Simulation summary

## LaPd2GeSb in P4/nmm
PBEsol results
density of states within about 0.2 eV of the Fermi level: 0.403 states/eV per atom
shear modulus (Hill average): 36.66 GPa
Young's modulus (Hill average): 99.49 GPa
elastic constant C11: 170.3 GPa
elastic constant C12: 77.27 GPa
elastic constant C13: 96.12 GPa

## La2S2ScTe2(100) in I4/mmm, slab thickness = 4.8 Å
r²SCAN+D3(BJ)-ATM results
density of states within about 0.2 eV of the Fermi level: 0.783 states/eV per atom

## RuB2 (ruthenium diboride), (100) film, t ≈ 10 Å, outermost Ru atoms replaced with Fe
r²SCAN+rVV10 results
density of states within about 0.2 eV of the Fermi level: 0.334 states/eV per atom

## Ba2PtPd, (100) film, about 11 Å thick (on the ordered crystal's own axes), with Au for the outermost Pd
r2SCAN results
density of states within about 0.2 eV of the Fermi level: 0.403 states/eV per atom

## Al4PtRu(11-20) in R-3m, slab thickness = 8.3 Å
PBEsol results
density of states within about 0.2 eV of the Fermi level: 0.388 states/eV per atom

## CaSn2Zn2(100) in I4/mmm, slab thickness = 9.0 Å
WC results
density of states within about 0.2 eV of the Fermi level: 0.427 states/eV per atom

## Co4Cu in R-3m
MS-B86bl results
density of states within about 0.2 eV of the Fermi level: 0.668 states/eV per atom
spin polarisation near the Fermi level: -57.16 %
largest spin moment on one atom: 1.793 μB

## AuPd, (100) film, film thickness ca. 9 Å, {0001} surface in the underlying hexagonal setting
LDA results
density of states within about 0.2 eV of the Fermi level: 0.812 states/eV per atom

## YNiAl3 in Pnma, (001) surface, 15.8 Å film
HSE06 results
density of states within about 0.2 eV of the Fermi level: 0.329 states/eV per atom

## C4CrHf2Ti in C2/m
HSE12s results
density of states within about 0.2 eV of the Fermi level: 0.196 states/eV per atom
spin polarisation near the Fermi level: 54.01 %
largest spin moment on one atom: 2.383 μB

## BaGa4Pd2Rh(11-20) in R-3m, slab thickness = 10.6 Å
PBEsol results
density of states within about 0.2 eV of the Fermi level: 0.632 states/eV per atom

## Ru4Rh3 in P63/m, (0001) surface, 8.5 Å film
LDA results
density of states within about 0.2 eV of the Fermi level: 1.372 states/eV per atom

## MgZr2As2 in P4/mbm, (100) surface, 14.6 Å film
SG4 results
density of states within about 0.2 eV of the Fermi level: 0.797 states/eV per atom

## Ge3NbTa4(100) in I4/mcm, slab thickness = 10.1 Å
HSE06 results
density of states within about 0.2 eV of the Fermi level: 0.556 states/eV per atom

## CrTe4Ti2, (110) film, ~7 Å thick, indexed on the ordered crystal's axes
r2SCAN results
density of states within about 0.2 eV of the Fermi level: 0.247 states/eV per atom
spin polarisation near the Fermi level: 99.98 %
largest spin moment on one atom: 3.840 μB

## AlAu2(010) in Cmc21, slab thickness = 13.3 Å
HISS results
density of states within about 0.2 eV of the Fermi level: 0.223 states/eV per atom